Computed values

With LDA + Kubo-Greenwood on PBEsol geometries, we obtain for randomly distributed substitutional S on Cu sites in Cu in Fm3̄m (defect-to-lattice-site ratio 5.8:100, frozen ions, orientationally averaged) a ρ_res of 50.6 μΩ-cm and a specific residual resistivity of the defects ρ_0/c of 8.8 μΩ cm per % of sites.
Calculations on gaseous AlC4H13N2 in the saturated vapor over solid Al2(C2H7N2)2(Me)4 (C2H7N2 has SMILES CN(C)[NH-]) (1-formula-unit primitive cell of a hypothetical P1̄ molecular crystal, packed as in the analogous Ga compound) with rev-vdW-DF2 (remark: this method missed its lab check on differences between like compounds; melting and decomposition are ignored; this method overstates metal-organics' vapor pressures, on average over tenfold; a very soft mode may overstate the entropy and pressure; this functional's sublimation energies depend on the pseudopotentials) yield a molar fraction at a saturation vapour pressure of 1 Torr of 4.3e-09.
With r2SCAN+rVV10, we obtain for a Zr atom (in C6H16N2Zr; bonded to 2 N, and to 2 O of the surface) of the adsorbed product of the step O-H* + O-Zr(NEtMe)3* → (O)2Zr(NEtMe)2* + HNEtMe (earlier: Zr(NEtMe)4 binds at O-H and loses NEtMe as HNEtMe) on amorphous InGaZnO₄ surface at a coverage of 6.9 OH per nm² (surface coverage 0.86 nm⁻²) (remark: one small patch, and a learned potential made the glass; the surface is metastable, as it has a lower form; the product may have lower forms) a min. Zr-N bond distance of 2.06 Å, a longest Zr-N bond distance of 2.09 Å, a r(Zr_ads–O_surf) of 1.95 Å and a height along the surface normal, measured from the adsorbate-free slab's topmost heavy atom of 0.9 Å.
With rev-vdW-DF2, we obtain for diffusion of subsurface F toward the Rh(100) surface (F coverage 10.4 atoms/nm² (6 per cell), most weakly bound atom moving from its most stable subsurface site (depth ≤ 2.15 Å) to its most stable surface site, the rest staying adsorbed) (remark: not checked against measurements; metastable, as a structure with another adatom moved lies lower; the saddle leads to a state with another adatom moved; not the effective barrier, as the route passes a lower minimum that would trap the atom) an energy of the saddle point relative to the starting site, without zero-point energy of 0.05 eV.